Calculated properties

[r²SCAN] monoclinic V2PdO6 in P2/m, No. 10: total magnetic moment per atom = 0.00 μB per atom
[r2SCAN+rVV10] trigonal CaBa2Sb2 in P-3m1, No. 164: total magnetic moment per atom = 0.00 μB per atom
[r²SCAN] monoclinic Ge2O3S in C2, No. 5: total magnetic moment per atom = 0.00 μB per atom
[GGA-PBEsol] tetragonal Pd2LaSi2 in I4/mmm, No. 139: total magnetic moment per atom = 0.00 μB per atom
[r2SCAN+rVV10] NiSe in R3m (remark: the magnetic order is undecided): total magnetic moment per atom = 0.00 μB per atom
[r2SCAN+rVV10] tetragonal BaLiNa2H4F in I4/mcm, No. 140: total magnetic moment per atom = 0.00 μB per atom
[r²SCAN] tetragonal Th2La2O4Te3 in I4/mmm, No. 139: total magnetic moment per atom = 0.00 μB per atom
[r²SCAN] hexagonal Ti3PtN2 in P6_3/mmc, No. 194: total magnetic moment per atom = 0.00 μB per atom
[r2SCAN+rVV10] monoclinic TiCaNa2S4 in C2, No. 5: total magnetic moment per atom = 0.00 μB per atom
[r2SCAN+rVV10] orthorhombic GeSe in Cmc2_1, No. 36: total magnetic moment per atom = 0.00 μB per atom
[r²SCAN] tetragonal GaNaGeO4 in I-4, No. 82: total magnetic moment per atom = 0.00 μB per atom
[r²SCAN] orthorhombic ordered YTe0.5Se1.5 in Imm2, No. 44: total magnetic moment per atom = 0.00 μB per atom